We ran HSE06+rVV10 on r2SCAN+rVV10 geometries on single Li atom on unsupported graphene with one V_C point defect (remark: the same calculation in r2SCAN+rVV10 missed its lab check) and found that its adsorption energy at the most stable site, relative to the isolated atom (positive = bound) is 2.77 eV, its saddle-point energy for passing through, measured from the free-atom limit is 0.15 eV, its lowest-energy-site energy with respect to an adatom on the pristine monolayer is -1.45 eV and its ETS for penetration vs. adatom on the pristine sheet is 1.47 eV.
We ran DFT (r2SCAN) on a Pt interstitial defect in polar orthorhombic zirconia (remark: this charge state isn't settled) and found that its QTAIM charge of the Pt atom with the defect in the +5 charge state is 1.47 e, its QTAIM charge of the Pt atom with the defect in the +4 charge state is 1.45 e, its QTAIM charge of the Pt atom with the defect in the +2 charge state is 0.75 e, its QTAIM charge of the Pt atom with the defect in the 0 charge state is -0.02 e and its QTAIM charge of the Pt atom with the defect in the -4 charge state is -1.21 e.
We ran ωB97M-V//ωB97X-D3(BJ) on the gas-phase dissociation Si(CF3)F⁺ → Si(CF3) + F⁺ (remark: not checked against measurements) and found that its dissociation energy D_0 is 14.06 eV.
We ran HSE06 (partly with r2SCAN force constants) + T-matrix and Boltzmann transport on H on O's site in alpha-Ga2O3 (R-3c) (charge +1, no free-carrier scattering, 1e20 defects/cm³, averaged over directions) (remark: the same calculation in r2SCAN missed its lab check on dopants that give free carriers; the defect's scattering is probably a little low) and found that its reduction in lattice thermal conductivity at 300 K is 6.5 % and its defect contribution to the thermal resistivity at 300 K is 4.8 m K/kW.
We ran PBE0-D3(BJ)//ωB97X-D3(BJ) on the gas-phase formation of SiH2Cl2 and AlH2Cl from SiHCl3 and AlH3 via ligand exchange (remark: not checked against measurements) and found that its ΔH_rxn at 298 K is -68.7 kJ mol⁻¹.
We ran optB88-vdW//r2SCAN+rVV10 on the reaction O-H* + Hf(NMe2)4 → O-Hf(NMe2)3* + HNMe2 (Hf(NMe2)4 = tetrakis(dimethylamido)hafnium) at a full inhibitor layer of butanethiol (bound by BuSH + OH* → C4H9S* + H2O; 3.3 per nm²), less one molecule per cell, on OH-terminated amorphous HfO2 (6.7 OH nm⁻²) (1.19 nm² cell) (remark: not checked against measurements; one patch of a glass that a learned potential made; the separated products may be too high) and found that its ΔE_rxn (separated reactants → separated products) is -1.68 eV.
When the reaction Ni(CH2CHCH2)Cp(g) + 2 SiH4(g) → NiSi2(s) + 4 C2H2(g) + 5 H2(g) is calculated with ωB97M-V with measured sublimation enthalpies and rev-vdW-DF2's formation energy of the solid (remark: this method missed its lab check), the ΔH(298 K) of reaction is 5.37 eV.
When the adsorbed product of the step O-H* + SiMe3(NMe2) → O-SiMe3* + HNMe2 on Si(111) with a full monolayer of OH in on-top sites (coverage 0.87 per nm²) is calculated with r2SCAN on r2SCAN+rVV10 geometries (remark: an idealized termination; the product may have lower forms), the ΔVL on adsorption with respect to the adsorbate-free substrate is -0.07 eV.
When Ti-O bond scission by aqueous OH⁻ in Ti(OH)3-OSi(OH)3 (a model cluster for Ti silicate) (3 further explicit waters, etchant at 1 mol/L, hydrolysis) is calculated with ωB97M-V/SMD//B3LYP-D4 (remark: this method missed its lab check; includes the metal's uptake of water; the metal may hold too few waters; forms with a further bridge, which can be much lower, were left out), the electronic complexation energy (reactant complex minus separated reactants) is -145.3 kJ mol⁻¹ and the Eel(product complex) − Eel(separated reactants) is -121.1 kJ mol⁻¹.
When the gas-phase reaction Ir(MeCp)(cod) → Ir(MeCp) + cod (cod: 1,5-cyclooctadiene) is calculated with ωB97M-V//PBE0-D3(BJ) (remark: not checked against measurements), the enthalpy of bond dissociation at 298 K is 490.4 kJ mol⁻¹, the ΔrG (298 K, 1 bar) is 422 kJ mol⁻¹, the ΔrG (500 K, 1 bar) is 374 kJ mol⁻¹ and the ΔrG (700 K, 1 bar) is 328 kJ mol⁻¹.
We ran DFT (LDA) on La-substituted m-phase ZrO2 (P21/c) with a La cation fraction of 6.25% and a compensating O-vacancy fraction of 1.56% (clamped to the polar phase's (001) plane at +3% biaxial strain, in its own lowest orientation, one quasi-random Zr30La2O63 cell) (remark: not checked against measurements) and found that its minimum pseudocubic lattice parameter is 5.096 Å, its intermediate pseudocubic lattice parameter is 5.193 Å and its longest edge of the pseudocubic cell is 5.396 Å.
We ran ωB97M-V//ωB97X-D3(BJ) on gaseous BH(SiH3) (name: hydrido(silyl)boron) (remark: not checked against measurements) and found that its adiabatic ionization energy (AIE) is 7.45 eV.